According to PBEsol, orthorhombic InGaAl6P4As4 (Imm2, #44) has an E_form of -0.43 eV/atom.
According to PBEsol, orthorhombic CaMg5Cu2 (Immm, #71) has an E_form of -0.05 eV/atom.
At the r²SCAN+SOC level, a neutral vacancy on the zinc sublattice (VZn) in tetragonal BaAuZn2Ge (I4mm, #107) (25-atom cell, from the pure elements) (remark: doubtful: it includes the strain energy of another functional's geometry) shows an energy of formation of 0.81 eV.
According to PBEsol, a (100) slab of tetragonal BaIn2Te4 (I422, #97) (4.2 Å film) has an ionisation energy of 5.44 eV.
At the PBEsol level, the (100) surface of YbMn2Ge2 (I4/mmm) (5.8 Å film) shows a magnetic moment of 1.00 μB/atom.
At the HSE06 level, Sr4Ni2Pt6Si7Ge (I-42m) shows a calculated band gap of 0.00 eV.
According to r²SCAN+D3(BJ)-ATM, a niobium-on-osmium substitution (NbOs) in rhombohedral ZnOsF6 (R-3, #148) (1 in 4) (remark: doubtful: the run may have ended in a false, metastable or unconverged electronic or spin state) has an electronic DOS in a window of about ±0.4 eV centered on the Fermi energy of 0.363 states/eV per atom, a spin polarization near the Fermi level of -74.69 % and a highest spin moment of any atom of 1.058 μB.
At the r2SCAN level, a cobalt-on-copper substitution (CoCu) in tetragonal LuCuAs2 (P4/nmm, #129) (1 in 8) shows a substitution energy of 0.37 eV.
According to r2SCAN, an arsenic-on-tellurium substitution (AsTe) (next to 2 Cd and 2 Zn) in monoclinic CdZn2SeTe2 (Cm, #8) (1 in 12) (remark: doubtful) has a substitution energy of 1.30 eV.
At the r2SCAN level, a (100) slab of tetragonal lithium carbodiimide (Li2CN2) (I4/mmm, #139) (3.7 Å film) shows a calculated band gap of 4.07 eV.
At the PBEsol level, hexagonal Na3Sr3Sb2Bi (P-62m, #189) shows a lowest Γ-point phonon frequency excluding acoustic modes (imaginary reported as negative) of 64.09 cm^-1.
According to optB86b-vdW, the (100) surface of AcHO2 (P21) (8.5 Å film) has a conduction band minimum below the vacuum level of 1.85 eV.
At the HSE12 level, tetragonal Ta4V4FeCo3 (P422, #89) (remark: doubtful: the cell isn't fully relaxed) shows a V/N of 13.8 Å³/atom.
In the lab, FePd3 (Cu3Au (L1_2) type, ordered, Pm-3m) shows an ordered moment of 3 μB (for Fe, extrapolated to 0 K, neutron diffraction and magnetization). According to r2SCAN, tetragonal FePd3 (I4/mmm, #139) has an electronic DOS in a window of about ±0.4 eV centered on the Fermi energy of 0.666 states/eV per atom, a spin polarization near the Fermi level of -39.25 % and a highest spin moment of any atom of 3.536 μB.
At the rev-vdW-DF2 level, orthorhombic silicon disulfide (Ibam, #72) shows a calculated maximum gap around the Fermi energy of 2.851 eV and a calculated energy gap between occupied and unoccupied states of 2.851 eV.
At the r²SCAN+D3(BJ) level, a (001) slab of orthorhombic In2HfO5 (Cmcm, #63) (16.1 Å film) shows an ionisation energy of 6.34 eV.
According to rVV10, a 2D slab of orthorhombic AgHS (Aem2, #39) (4 layers) has a hole effective mass m_h* harmonically averaged over directions of 0.418 m0.
According to LDA, a (110) slab of tetragonal YSc2Ir3 (P4/mmm, #123) (6.8 Å film) (remark: doubtful: it includes the strain energy of another functional's geometry) has a surface energy per unit area of 2.06 J m⁻².
At the LDA level, a sheet of orthorhombic SiAs2 (Pbam) (2 layers) shows a conduction band minimum below the vacuum level of 4.00 eV.
At the PBEsol level, a chromium-on-vanadium substitution (Cr(V)) in triclinic Li3VOF5 (P1, #1) (1 in 4) shows a substitution energy of 2.04 eV.
At the PBEsol level, cubic Ga3Se4 (P-43m, #215) shows an electronic DOS in a window of about ±0.4 eV centered on the Fermi energy of 0.374 states/eV per atom.
According to r2SCAN, cubic YScIrZn (F-43m, #216) has a unit-cell parameter a of 6.747 Å, a crystal density of 8.466 g/cc, a nearest-neighbor distance averaged over all atoms of 2.922 Å and a closest atom–atom distance of 2.922 Å.
At the LDA level, tetragonal Ti6Rh8NiPd (I4/mmm, #139) (remark: doubtful: it includes the strain energy of another functional's geometry) shows an E_form of -0.64 eV/atom.
According to r2SCAN, the (101) surface of Ru4CuAl5 (P4/m) (11.0 Å film) has an electronic DOS in a window of about ±0.2 eV centered on the Fermi energy of 0.384 states/eV per atom.
At the PBEsol level, Cu substituting for Ni in HfCoNi4 (F-43m) (1 in 16) shows an electronic DOS in a window of about ±0.4 eV centered on the Fermi energy of 1.235 states/eV per atom, a spin polarization near the Fermi level of -48.27 %, a net spin magnetic moment per cell of 8.253 μB and a highest spin moment of any atom of 1.512 μB.
According to r2SCAN, a neutral iridium antisite on the molybdenum site (Ir(Mo)) (site 2 of 3) in orthorhombic V6Mo5Ir (Immm, #71) (24-atom cell, from the pure elements) has an energy of formation of -1.24 eV.
According to r²SCAN+SOC, a neutral Hf-on-Rh antisite in ScHfIrRh (F-43m) (32-atom cell) has an electronic DOS in a window of about ±0.4 eV centered on the Fermi energy of 0.692 states/eV per atom.
According to HSE06, a (110) slab of cubic TaRuCoGa (F-43m, #216) (6.4 Å film) (remark: doubtful: it includes the strain energy of another functional's geometry) has a surface energy per unit area of 2.45 J m⁻².
At the HSE06 level, C15 LaCo2 (Fd-3m) shows an E_form of 0.06 eV/atom.
At the r2SCAN level, a titanium-on-ruthenium substitution (TiRu) (site 2 of 2) in 6H-barium ruthenate (P6_3/mmc, #194) (1 in 6) (remark: doubtful: the cells may be in different spin or electronic states, so their differences needn't come from the stated change) shows an electronic DOS in a window of about ±0.4 eV centered on the Fermi energy of 0.276 states/eV per atom.
According to PBEsol, a (010) slab of monoclinic Be2HgZnS4 (Cm, #8) (3.7 Å film) has a conduction band minimum below the vacuum level of 3.52 eV.
According to rev-vdW-DF2, the (110) surface of LiTlHgTe2 (C2/m) (8.6 Å film) (remark: doubtful: it includes the strain energy of another functional's geometry) has a surface energy per unit area of 0.34 J m⁻².